DFT results

Al4NiRh2Ru (space group Amm2)
functional: r2SCAN meta-GGA
volume per atom: 12.9 Å^3/atom

Hf2S4Se2V (space group C2/m), nanosheet, 2-layer stack
functional: HSE06+D3(BJ)
ionization potential: 6.22 eV

AlLa3NiS7 (space group P6_3), As incorporated on the S sublattice (site 3 of 3), 1 out of 28
functional: r2SCAN meta-GGA
remark: not the ground state
lattice constant a: 10.12 Å
cell parameter along the c axis: 6.188 Å
mean distance between the dopant and the closest atom: 2.475 Å
per-atom volume change ΔV/V0: -0.006 %

Al5N6Sc (space group P31m), neutral interstitial O atom, 36-site supercell
functional: HSE06 hybrid DFT
largest host-atom relaxation distance: 0.598 Å

BaGeIrO6 (space group P312), (11-20) surface plane, 7.7-Å-thick slab
functional: r2SCAN meta-GGA
remark: not the ground state; doubtful
surface energy γ: 0.74 J m-2

Pt9SnZn2 (space group P4/mmm), neutral vacancy on the Zn sublattice, 24-site supercell
functional: r2SCAN+SOC
electronic density of states near the Fermi level (within about 0.4 eV): 0.728 states/eV per atom

AgAlHg2S4 (space group I-42m), (100) surface plane, 8.6-Å-thick slab
functional: GGA-PBEsol
surface energy γ: 0.40 J m-2

Cd3Hg2SeTe4 (space group R3m), (11-20) surface plane, 9.1-Å-thick slab
functional: BEEF-vdW
theoretical band gap: 1.03 eV

Au3In2Pd6Sb (space group Immm), (001) surface plane, 6.4-Å-thick slab
functional: r2SCAN meta-GGA
theoretical band gap: 0.00 eV

YNi2SiP (space group I4mm)
functional: vdW-DF-cx
formation energy per atom: -1.03 eV/atom

Ba6Sr2Pd (space group Fm-3m), (111) surface, 14.4 Å film
functional: optB88-vdW
vacuum work function: 2.46 eV

C5Ge3Si6Sn2 (space group Pm), neutral vacancy on the Ge sublattice (site 3 of 3), 32-atom cell, chemical potentials of the pure elements
functional: GGA-PBEsol
defect formation energy: 0.38 eV